Computed values

Pt(111) with a quarter monolayer of O adsorbed at fcc hollows in a (2×2) pattern, N atom (in C5H4N; bonded to 2 C, and to Pt of the surface) of reacted pyridine (split into C5H4N (on O and Pt) and H (on Pt)), coverage 0.94 per nm²; r²SCAN on r²SCAN+rVV10 geometries (remark: other products may be lower); net Bader charge of the nitrogen atom in the ground state: -1.22 e; Bader charge on core-ionised N, counting the hole's positive charge: -1.17 e; gain in QTAIM electron population of the adsorbate due to the core hole (exaggerates the charge transfer): 0.63
m-HfO2, strontium-for-hafnium substitution paired with a tin-for-hafnium substitution, charge -1, spin 1/2, about C1 symmetry, nucleus: Hf with 7 O at 2.03 to 2.29 Å, 2.14 Å from the atom with the most spin; PBEsol on HSE06 geometries (remark: this charge is never the stable one); Voronoi atomic spin population ρ: 0.002 electrons
gaseous IrBr3, name: iridium tribromide; G0W0@ωB97X-D3(BJ)//ωB97X-D3(BJ) (remark: not checked against measurements); ionization energy of occupied level 7, counted from the highest, degenerate levels grouped: 10.9 eV; ionization energy of occupied level 8, counted from the highest, degenerate levels grouped: 11.3 eV; ionization energy of occupied level 9, counted from the highest, degenerate levels grouped: 11.8 eV; ionization energy of occupied level 10, counted from the highest, degenerate levels grouped: 11.9 eV; ionization energy of occupied level 11, counted from the highest, degenerate levels grouped: 11.9 eV; ionization energy of occupied level 12, counted from the highest, degenerate levels grouped: 12.1 eV
monoclinic HfO2 (P21/c) alloyed with Sr and W at 3.12% and 3.12% of the metal sites, respectively, stress-free, one quasi-random Hf30SrWO64 cell; LDA; one third of the trace of the static dielectric tensor at fixed strain: 18.2; lowest principal low-frequency permittivity at constant strain, electronic plus ionic: 14.7; intermediate principal value of the clamped static dielectric tensor: 19.0; greatest principal value of the static relative permittivity tensor at zero strain change: 20.9
reaction Mo(C6H6)2* → Mo(cyclo[CCHCHCHCHCH])(C6H6)* + H* on Mo(110); harmonic transition-state theory on rev-vdW-DF2 (remark: this method missed its lab check on barriers; an adsorbate's ring lies on the surface, and has nearly left its metal); log10(k_rev/s⁻¹) at 300 °C, per site at unit coverages: -23.5
Ni(acac)2 + HI → Ni(acac)I + Hacac (gas phase), Hacac: acetylacetone (enol), acac: acetylacetonate; PBE0-D3(BJ)//ωB97X-D3(BJ) (ωB97X-V for some structures) (remark: the same calculation in ωB97M-V missed its lab check on activation energies; the saddle lies below the separated products; a ground state's spin is unsure); activation enthalpy at 298 K relative to the separated reactants on the triplet surface: -24.1 kJ/mol
the reaction SiH3Cl* → SiH3* + Cl* on Ru/Si-terminated CsCl-type RuSi(110) precovered with 6.2 CO per nm², 0.97 nm² cell; harmonic transition-state theory on r²SCAN+rVV10//rev-vdW-DF2 (remark: the same calculation in rev-vdW-DF2 missed its lab check on clean surfaces' barriers; it may split as it lands); log10 of the forward rate coefficient in s⁻¹ at 200 °C: 2.7; log10 of the forward rate coefficient in s⁻¹ at 300 °C: 4.4; log10 of the forward rate coefficient in s⁻¹ at 400 °C: 5.6
Ga7AlAs8 (gallium aluminum arsenide) (F-43m), yttrium-for-aluminum substitution, an ordered alloy, in the growth that favours it most, with chemical potentials relative to the elements of -2.73 eV for Y and -0.34 eV for Al; r²SCAN with HSE06 band edges (remark: not checked against measurements); defect formation energy at the valence band maximum (q = 0): 2.38 eV; defect formation energy E^f for a mid-gap Fermi level: 2.38 eV
molybdenite (MoS2) (P63/mmc), chlorine-for-sulfur substitution; DD-RSH-CAM (remark: this method missed its lab check); E_c − ε(0/+1): 0.57 eV
SiO2 on polar-face Al0.25Ga0.75N, Al atom (bonded to 1 F at 1.67 Å and 3 N at 1.86 to 1.89 Å; bonded to the added F; 0.9 Å into the Al0.25Ga0.75N from the interface at the metal face (0001) of Al0.25Ga0.75N) at a Ga dangling bond (backed by three N) with added F (charge 0; at the interface at the metal face (0001) of Al0.25Ga0.75N) in a stack; HSE06 ΔSCF (remark: atoms' shifts narrowly missed their lab check; one small model of the interface; the passivant doesn't stay bonded at the defect; the defect has rebonded away from its first site; the frozen core made Al's shifts 12% off in test molecules); ΔBE (Al 2p, same atom, with defect minus without): -1.08 eV
alpha-quartz GeO2 (P3121), yttrium-for-germanium substitution paired with a silicon-for-germanium substitution, charge -1; r2SCAN (remark: such values missed their lab check); initial-state O 1s BE shift vs. pristine bulk (one atom, 3.4 Å from defect center): -2.00 eV; initial-state Ge 2p BE shift vs. pristine bulk (one atom, 3.5 Å from defect center): -0.50 eV; initial-state O 1s core-level shift (CLS) in binding energy vs. pristine bulk, mean over 2 atoms 3.5 Å from the defect centre: -0.35 eV; initial-state Ge 2p BE shift vs. pristine bulk (one atom, 3.7 Å from defect center): -0.47 eV; initial-state Ge 2p BE shift vs. pristine bulk (one atom, 3.8 Å from defect center): -1.07 eV; initial-state Ge 2p BE shift vs. pristine bulk (one atom, 4.0 Å from defect center): -0.49 eV
(101) face of low cristobalite (SiO2) bearing 4.9 Cl atoms per nm², etch step (*O)3SiCl + HCl(g) → (*O)2SiCl2 + *OH (HCl breaking the Si-O back bond), 1.63 nm² cell; r²SCAN+rVV10 (remark: charges from the smooth valence density); Bader charge Q_B (reacting O, TS): -1.52 e; Bader charge Q_B (reacting Si, TS): 3.08 e; Bader charge Q_B (reacting Cl, TS): -0.71 e; Bader charge Q_B (reacting H, TS): 0.67 e
surface reaction CH3CH2OH(ads) → CH2CH2OH(ads) + H(ads) on Cp-covered Rh(111) (1.9 Cp nm⁻²), 1.57 nm² cell; RPBE//rev-vdW-DF2 (remark: not checked against measurements); reaction energy with each species adsorbed separately: 0.40 eV
ZrN (zirconium nitride) (Fm-3m), random distribution of S on the N sublattice, 12.0 per 100 lattice sites, or 24% of the N sites; PBEsol; rms displacement u_rms of atoms from their lattice sites: 0.18 Å; ε_max, largest principal strain against the volume-matched perfect crystal, in any cell, ±2 pp: 0.5 %
a-C:H (36% H) containing one added Ir atom, mean over cells' lowest sites; r²SCAN+rVV10 on r²SCAN geometries (remark: not checked against measurements; the glass is a bond-switching model; charge or spin leaves the guest in some cells); ε(-1/0) − E_v: 1.46 eV
Ni5Al3 intermetallic (Cmmm), one added atom of aluminum, having taken the site of one Ni, which it pushed off, with the a axis shorter than b; LAK + defect scattering theory (remark: not checked against measurements; less reliable, as a host atom has left its site; may depend on the cell's size); direction-averaged residual resistivity per atomic percent in the dilute limit: 51.8 μΩ cm per at.%